Calculated properties

Within DFT (PBEsol), Ba4Mo2SO7 (C2/m) is found to have an electronic density of states near the Fermi level (within about 0.4 eV) of 0.405 states/eV per atom, a GH of 47.20 GPa, a VRH Young's modulus of 124.4 GPa, a frequency of the highest optical mode at Γ in the computed cell of 618.3 cm⁻¹, a formation energy referenced to the I4/mmm phases of Ba2MoO4 and Ba2MoS4 of 123.2 meV per atom and a Poisson's ratio (Hill) of 0.317. ordered SiSe0.25S0.75 (P1) was studied in r2SCAN+rVV10, where its average electron effective mass equals 0.32 m_0. ZnPSeS2 (C2/m) was studied in DFT-LDA (remark: doubtful: it includes the strain energy of another functional's geometry), where its formation enthalpy equals -0.42 eV atom⁻¹. Within HSE06 hybrid DFT, the (001) FeTeO3F surface (P21/c) (6.2 Å slab) (remark: not the ground state) is found to have a maximum local spin moment of 3.980 Bohr magnetons. Within HSE06 hybrid DFT, Pb3SSe2 (C2/c) is found to have a calculated bandgap energy of 0.86 eV. Within DFT (PBEsol), the (001) LuPb2 surface (I4/mmm) (11.0 Å slab) is found to have an E_surf of 0.53 J/m2. the (001) ordered Cd0.5Zn0.5GeO3 surface (C2/c) (5.3 Å slab) was studied in BEEF-vdW, where its CBM depth below vacuum equals 6.16 eV. Within r2SCAN meta-GGA, the (100) La2Fe2O3S2 surface (I4/mmm) (7.9 Å slab) is found to have an electronic density of states near the Fermi level (within about 0.2 eV) of 0.145 states/eV per atom, a spin polarization P close to the Fermi level of -100 % and a maximum local spin moment of 3.582 Bohr magnetons. The (110) surface of Y2NiZn (P4/mmm) (12.1 Å film) was studied in r2SCAN meta-GGA, where its work function equals 3.36 eV. Within HSE06 hybrid DFT, the (110) TlCuZrSe3 surface (Cmcm) (11.0 Å slab) is found to have a CBM depth below vacuum of 3.89 eV. Ni2AlP (P21/c) was studied in vdW-DF3-opt1, where its calculated bandgap energy equals 0.00 eV. A (110)-cut slab of MgTaPt2 (approx. thickness 12 Å, Cd instead of the outermost Mg) was studied in HISS, where its electronic density of states near the Fermi level (within about 0.2 eV) equals 0.447 states/eV per atom. Within r2SCAN+rVV10, Ir substituting for As (3-fold site) in As2Se3 (C2/m) (1 in 12) is found to have a ΔE_sub of 0.50 eV. Within r2SCAN meta-GGA, NaIBr3 (P-1) (remark: doubtful: it includes the strain energy of another functional's geometry) is found to have a formation enthalpy of -0.89 eV atom⁻¹. Au4Ag2LiCd2 (Cm) was studied in HSE06 hybrid DFT, where its formation enthalpy equals -0.23 eV atom⁻¹. Ti substituting for Al (site 2 of 5) in GaAl5As3Sb3 (Pm) (1 in 20) was studied in r2SCAN meta-GGA, where its net spin magnetic moment per cell equals 1 Bohr magnetons and its maximum local spin moment equals 0.891 Bohr magnetons.